When Hf₄CN₂ (space group I4̄m2) is calculated with SOGGA, the density of states within about 0.2 eV of the Fermi energy is 0.552 states/eV per atom. We ran BEEF-vdW on YHfPt4Ge2 (space group P-6m2) and found that its density of states within about 0.2 eV of the Fermi energy is 0.243 states/eV per atom.